{"compound": "unmodified AlN (101̄0) surface", "system": "ordered monolayer of the phosphonic acid C2H7O3P (R-PO(OH)2 → RPO3H* + H*, R = ethyl, H* on a surface anion), 2-molecule cell, 2.59 molecules/nm²", "method": "BEEF-vdW on rev-vdW-DF2 geometries", "remark": "not checked against measurements; protons moved, so the layer isn't quite the equation's product", "reaction energy per molecule (from the uncoated surface and the gas, negative if favourable) [eV]": -6.25}
{"compound": "hexagonal lanthanum(III) oxide", "space_group": "P3̄m1", "system": "Y–Zr complex (YLa–ZrLa), most favourable atomic arrangement for each defect charge", "method": "DD-r2SCAN", "remark": "not checked against measurements", "lowest principal value of the elastic dipole (positive if it expands the crystal) (charge +1, Fermi level at the valence band top) [eV]": -14.7, "middle principal value of the elastic dipole (positive if it expands the crystal) (charge +1, Fermi level at the valence band top) [eV]": -13.6, "highest principal value of the elastic dipole (positive if it expands the crystal) (charge +1, Fermi level at the valence band top) [eV]": -4.0}
{"compound": "adlayer of N(CH₃)₂ on the Al termination of NiAl(100)", "system": "periodic surface cell of 1.0 square nanometres", "method": "optB88-vdW//rev-vdW-DF2", "remark": "not checked against measurements", "mean formation energy per adsorbate (1.0 per nm², against CH4(g), NH3(g) and H2(g)) [eV]": 0.29, "mean formation energy per adsorbate (2.0 per nm², against CH4(g), NH3(g) and H2(g)) [eV]": 0.28, "mean formation energy per adsorbate (3.0 per nm², against CH4(g), NH3(g) and H2(g)) [eV]": 0.34, "mean formation energy per adsorbate (4.0 per nm², against CH4(g), NH3(g) and H2(g)) [eV]": 0.40, "mean formation energy per adsorbate (5.0 per nm², against CH4(g), NH3(g) and H2(g)) [eV]": 0.53, "mean formation energy per adsorbate (6.0 per nm², against CH4(g), NH3(g) and H2(g)) [eV]": 1.03}
{"compound": "MgO", "space_group": "Fm-3m", "system": "Co on Mg's site, charge -1, spin 1, about Oh symmetry, nucleus: Mg with 6 O at 2.01 to 2.11 Å, 4.22 Å from the atom with the most spin, mean of 6 alike", "method": "HSE06", "remark": "the isotropic part lacks core polarization", "principal ²⁵Mg hyperfine value (smallest in size) [MHz]": -0.89, "principal ²⁵Mg hyperfine value (middle in size) [MHz]": -0.89, "principal ²⁵Mg hyperfine value (largest in size) [MHz]": -1.24}
{"compound": "2H-WS₂ (space group P63/mmc) with Se replacing 1% of the S atoms (3.7×10²⁰ cm⁻³)", "system": "layered bulk, neutral dopants in a periodic supercell, undoped r2SCAN+rVV10 lattice parameters, without SOC", "method": "TASK on r2SCAN+rVV10 geometries", "remark": "the same calculation in HSE06 missed its lab check", "calculated change in the band gap on doping (between the host-like band edges) [eV]": -0.004}
{"compound": "hafnium diboride", "space_group": "P6/mmm", "system": "V_B–Cl complex, Cl coordinated by 1 B", "method": "r2SCAN", "remark": "rough, from a coarse k-mesh", "relaxation volume [Å³]": 13.7}
{"compound": "o-hafnium dioxide", "space_group": "Pca2₁", "system": "Zr–O complex (Zr_{Hf}–Oᵢ), charge -1, spin 1/2, about C1 symmetry, nucleus: Zr with 8 O at 2.05 to 2.32 Å, part of the defect, 4.3 Å from the atom with the most spin", "method": "r2SCAN on HSE06 geometries", "remark": "this charge is never the stable one; the isotropic part is numerically unsure by about 3 MHz; the electron may be partly the host's own; the isotropic part lacks core polarization; in a test radical the isotropic part was over 25% off the all-electron value", "isotropic ⁹¹Zr hyperfine coupling a [MHz]": -8.54}
{"compound": "GaP (F-43m) with Be on 6.25% of the Ga sites (1.5×10²¹ cm⁻³)", "system": "periodic array of neutral dopants, at the undoped r2SCAN lattice, no spin-orbit coupling", "method": "HSE06 on r2SCAN geometries", "remark": "not checked against measurements", "shift of the valence band edge on doping (aligned at the host's cores) [eV]": 0.125, "spectral weight kept by the valence band edge [%]": 99, "share of the valence band edge on Be [%]": 1.1, "shift of the conduction band edge on doping (aligned at the host's cores) [eV]": 0.096, "spectral weight kept by the conduction band edge [%]": 99, "share of the conduction band edge on Be [%]": 1.4}
{"compound": "cubic gallium(III) arsenide", "system": "Be–vacancy complex (BeGa–VAs), charge -1, spin 1/2, about Cs symmetry, nucleus: As with 4 Ga at 2.44 to 2.52 Å, 5.95 Å from the atom with the most spin, mean of 2 alike", "method": "HSE06", "remark": "this charge is never the stable one; the isotropic part lacks core polarization; in a test radical the isotropic part was over 25% off the all-electron value", "isotropic ⁷⁵As hyperfine coupling a [MHz]": 118, "axial ⁷⁵As hyperfine coupling b (A∥ = a + 2b) [MHz]": 7.49}
{"compound": "hydrogen-terminated silicon (111) surface (one H per topmost atom) after uptake of 5.2 HCl per square nanometer", "system": "recoil ejection of H from the surface, PKA: H with 1 H–Si bond to the surface, depth from topmost atom: 2.27 Å, direction: outward normal, cell: 1.15 nm², temperature: 0 K", "method": "r2SCAN molecular dynamics", "remark": "this method missed its lab check on differences between elements' cohesive energies", "threshold recoil energy [eV]": 4.13, "ratio of the threshold recoil energy to the frozen-atom removal energy": 1.12}
{"compound": "gas-phase dissociative ionization e⁻ + LaCl2(NEt2) → LaCl(NEt2)⁺ (rearranged) + Cl + 2 e⁻", "method": "ωB97M-V//ωB97X-D3(BJ)", "remark": "not checked against measurements", "thermochemical threshold energy at 0 K [eV]": 10.36}
{"compound": "α-cristobalite SiO₂(101) with a single-silanol density of 4.9 nm⁻²", "system": "reaction O-AlMe2* + glycol → O-AlMe(OCH2CH2OH)* + CH4 (co-reactant's ligand exchange; following O-H* + AlMe3 → O-AlMe2* + CH4; the grafted Al is bonded to one O and one OH of the surface), computational cell spanning 1.63 nm^2", "method": "r2SCAN+rVV10", "remark": "this method missed its lab check on barriers", "activation barrier (from the adsorbed state) [eV]": 0.68, "transition-state energy (relative to the separated reactants) [eV]": -0.62, "reverse barrier (from the adsorbed products) [eV]": 1.24}
{"compound": "O vacancy near the HfO₂/SiO₂/Si₀.₇₅Ge₀.₂₅(001) interface (Si₀.₇₅Ge₀.₂₅ strained to Si)", "system": "0.3 Å into the Si0.75Ge0.25 from interface 1, the upper (001) face of Si0.75Ge0.25 against SiO2, total charge 0, reaction: Si-Si + H2S → Si-SH + H-Si", "method": "r2SCAN+rVV10", "remark": "one path at one site in one model; an end point may not be fully relaxed; more than one step, with one saddle converged; not checked against measurements", "forward barrier [eV]": 1.67}
{"compound": "rhombohedral perovskite lanthanum aluminum oxide", "system": "Mg–H complex (Mg_{Al}–Hᵢ), charge -2, atom: Al with 6 O at 1.83 to 1.93 Å, 2.8 Å from the defect", "method": "r2SCAN", "Bader charge of Al (ground state) [e]": 2.51, "change in the Bader charge of Al (from the perfect crystal) [e]": -0.01}
{"compound": "amorphous In-Ga oxide (In:Ga = 1:1)", "system": "O atom (bonded to 1 In and 2 Ga; 1.54 Å from the defect) at interstitial H (charge -1; as a hydroxyl; nearest metals Ga at 2.5 Å, In at 2.5 Å, In at 2.7 Å, In at 2.7 Å and In at 2.8 Å)", "method": "HSE06 on r2SCAN geometries", "remark": "such values missed their lab check; a learned potential made the glass; it may ionize in a larger cell; metals trap two of the electrons, and in HSE06 such forms are almost never as stable as charge +1; includes a lasting rearrangement of the glass; the sign means little, as η is near 1", "quadrupole coupling C_Q of ¹⁷O [MHz]": -3.53}
{"compound": "Si₃N₄ with an overlayer of SiO₂", "system": "Si atom (bonded to 3 O at 1.61 to 1.65 Å and 1 Si at 2.43 Å; 1.3 Å from the defect's centre; 5.3 Å into the amorphous SiO2 from the other interface) at an O vacancy (charge 0; 5.2 Å into the amorphous SiO2 from the interface) in a stack", "method": "r2SCAN ΔSCF on HSE06 geometries", "remark": "atoms' shifts narrowly missed their lab check; one small model of the interface; the frozen core made Si's shifts 12% too large in test molecules; includes this model's interface dipole", "core-level Si 2p binding-energy shift (relative to the mean line inside the amorphous Si3N4 without the defect) [eV]": 0.87}
{"compound": "a-InGaZnO (In:Ga:Zn = 1:2:1)", "system": "Ga atom (neighbours O at 1.84, 1.86 and 1.87 Å; H at 1.60 Å; nearest metal Zn at 3.01 Å; 1.6 Å from the defect) at an O vacancy holding one H (charge +1; as H on metal; the missing O was bonded to 2 Ga and 1 Zn; nearest metals Ga at 1.7 Å, Zn at 2.2 Å, Ga at 2.9 Å, Ga at 3.0 Å and Zn at 3.3 Å)", "method": "HSE06 on r2SCAN geometries", "remark": "such values missed their lab check; a learned potential made the glass; includes a lasting rearrangement of the glass; the sign means little, as η is near 1", "quadrupole coupling C_Q of ⁷¹Ga [MHz]": 14.2, "field-gradient asymmetry η": 0.94}
{"compound": "amorphous In-Ga-Zn oxide (In:Ga:Zn = 1:4:1)", "system": "Ga atom (bonded to 4 O at 1.81 to 1.89 Å) (the 4th highest in coupling of 4 such), defect-free, quenched sample 3", "method": "r2SCAN", "remark": "such values missed their lab check; a learned potential made the glass; the sign means little, as η is near 1", "quadrupole coupling C_Q of ⁷¹Ga [MHz]": -16.7, "field-gradient asymmetry η": 0.94}
{"compound": "molybdenum interstitial in amorphous Hf₂Si₂O₅N₂", "system": "for q = +1, averaged over cells with only the lowest-energy site of each counted", "method": "r2SCAN", "remark": "a learned potential made the glass", "Bader charge of Mo [e]": 1.06, "net spin moment [μB]": 2}
{"compound": "indium(III) arsenide", "space_group": "F4̄3m", "system": "pure shear stress on the (110) plane in the [001] direction", "method": "PBEsol", "remark": "not checked against measurements", "engineering shear strain at the peak stress [%]": 26.2}
{"compound": "perovskite CaTiO3 with 1 Bi for Ca and 1 K for Ca in 8 formula units", "system": "lowest arrangement found, stress-free, space group Pm, pseudocubic axes a ≤ b ≤ c", "method": "PBEsol", "remark": "not checked against measurements; the perovskite cell's tilts and polarity may come from its cation order; functionals give different space groups", "mean bond angle at the anions that join octahedra [degrees]": 155.9, "largest deviation of a cell angle from 90° [degrees]": 0.1}
{"compound": "subsurface interstitial H under the stepped Ir(211) surface", "system": "the most weakly bound atom of an adsorbed layer of 15.1 H atoms/nm² (11 per cell), with the others left on the surface, most stable site up to 2.15 Å deep", "method": "RPBE on rescaled rev-vdW-DF2 geometries", "remark": "the same calculation in rev-vdW-DF2 missed its lab check on pure metals", "energy relative to H on the surface [eV]": 1.24}
{"compound": "otherwise clean GaSb(110)", "system": "reaction AsH2C(CH3)3(g) + CH3* → AsHC(CH3)3* + CH4(g) (exchange with a surface group; the molecule's H atom bonds to the surface group's C atom, and the rest of the molecule stays on the surface) at a surface Ga atom, a neighbouring Sb bears H, 1.58 nm² cell", "method": "ωB97M-V//r2SCAN+rVV10", "remark": "not checked against measurements", "adsorption energy before reaction (negative if bound) [eV]": -1.10, "reaction energy (from the separated reactants to the separated products) [eV]": -0.90, "reaction energy (from the separated reactants to the adsorbed products, before desorption) [eV]": -1.16, "desorption energy of the gaseous product [eV]": 0.26}
{"compound": "(100) surface of Si₀.₅Ge₀.₅ in the 2×1 reconstruction with one H at each end of every dimer", "system": "etch step (*Si)Si(OH)3 + H2O(g) → *SiH + Si(OH)4(g) (H2O breaking the last Si-Si back bond; once the site has reacted with 2 H2O), initial-state bond distances at the Si site: 1.63, 1.64 and 1.64 Å to O, 2.35 Å to another Si, with the 2.35 Å bond breaking, surface cell of 1.22 nm²", "method": "r2SCAN+rVV10", "remark": "this method missed its lab check on barriers; one random arrangement of the alloy", "activation barrier (from the adsorbed state) [eV]": 1.31, "transition-state energy (relative to the separated reactants) [eV]": 0.86}
{"compound": "a-InGaZnO (In:Ga:Zn = 3:1:1)", "system": "In atom (neighbours O at 2.15, 2.18, 2.21, 2.23, 2.24 and 2.29 Å; nearest metal Zn at 3.14 Å; 2.35 Å from the defect) at interstitial H (charge +1; as a hydroxyl; nearest metals In at 2.4 Å, Zn at 2.5 Å, Zn at 2.6 Å, In at 2.6 Å and In at 2.6 Å)", "method": "LAK on r2SCAN geometries", "remark": "such values missed their lab check, which had only other elements; a learned potential made the glass", "quadrupole coupling C_Q of ¹¹⁵In [MHz]": 178, "field-gradient asymmetry η": 0.14}
{"compound": "Ga vacancy with added H near the interface of amorphous SiO2 on β-Ga2O3(-201)", "system": "2.5 Å into β-Ga₂O₃ from interface 1", "method": "HSE06", "remark": "one site in one model; a metastable level; includes a wider rearrangement of the stack; this method missed its lab check", "transition level above valence band of β-Ga2O3 (0/-1) [eV]": 2.62}
{"compound": "H-terminated Ge(111) (one H per top Ge atom) with 7.2 H per nm² replaced by Cl", "system": "reaction H(surface) + HCl(g) → Cl(surface) + H2(g), in-plane supercell area: 1.25 nm2", "method": "rev-vdW-DF2//r2SCAN+rVV10", "remark": "r2SCAN+rVV10 missed its lab check on metals", "mean reaction energy (from zero up to this coverage) [eV]": -0.65, "mean reaction energy (from 4.8 per nm² up to this coverage) [eV]": -0.55}
{"compound": "antipolar orthorhombic Pbca Hf₀.₅Zr₀.₅O₂ with a magnesium cation fraction of 6.25% and a compensating oxygen-vacancy concentration of 3.12% of O sites", "system": "on a (111) polar-phase template at +2% epitaxial strain, in its own energetically favored orientation, one Hf₁₅Zr₁₅Mg₂O₆₂ quasirandom configuration", "method": "r2SCAN+rVV10", "effective coordination number of O": 3.4, "mean bond length of O [Å]": 2.142}
{"compound": "atomic H on Me-amd-precovered (1.9 nm⁻²) Ru(0001)", "system": "1.59 nm² cell, Me-amd: N,N'-dimethylacetamidinate", "method": "optB88-vdW//rev-vdW-DF2", "remark": "the same calculation in rev-vdW-DF2 missed its lab check on clean surfaces", "formation energy (against H2(g)) [eV]": -0.58}
{"compound": "3C-silicon carbide", "system": "P–vacancy complex (PSi–VC), 3C polytype, charge 0, spin 1/2, about Cs symmetry, nucleus: Si with 3 C at 1.87 to 1.89 Å, with the most spin", "method": "r2SCAN on HSE06 geometries", "remark": "the isotropic part lacks core polarization", "isotropic ²⁹Si hyperfine coupling a [MHz]": -330, "axial ²⁹Si hyperfine coupling b (A∥ = a + 2b) [MHz]": -37.1}
{"compound": "N on O's site with added H near the interface of amorphous Al2O3 on amorphous InGa3Zn2O8", "system": "0.2 Å into the amorphous InGa3Zn2O8 from interface 1", "method": "r2SCAN", "remark": "one site in one model; a nearby site is lower; a lower state of another sort isn't counted; includes a wider rearrangement of the stack; the passivant doesn't stay bonded at the defect; its depth differs with its charge; not checked against measurements", "binding energy (positive if bound) relative to a free H atom (charge +3 before and after) [eV]": 3.66}
{"compound": "a-Ga-Zn-O (cation ratio Ga:Zn = 1:1)", "system": "O atom (bonded to 2 Ga and 1 Zn; 2.62 Å from the defect) at interstitial H (charge -1; as H on metal; nearest metals Ga at 1.5 Å, Zn at 2.8 Å, Zn at 2.9 Å, Ga at 3.1 Å and Ga at 3.2 Å)", "method": "HSE06 on r2SCAN geometries", "remark": "such values missed their lab check; a learned potential made the glass; usually not the lowest form at this charge", "quadrupole coupling C_Q of ¹⁷O [MHz]": 5.21}